Simulation summary

| compound | system | theory | remark | activation energy from the adsorbed reactant [eV] | Ea,rev (from separately adsorbed products) [eV] | ΔEa,app (covered − clean), with gas-phase reference states [eV] |
|---|---|---|---|---|---|---|
| decomposition of surface-bound CH3OH to surface-bound CH2OH and H on Ir(111) with 13.6 coadsorbed F atoms per nm² | lateral cell area: 1.03 nm² | rev-vdW-DF2 | this method missed its lab check on clean surfaces' barriers | 0.66 | 0.66 | -1.33 |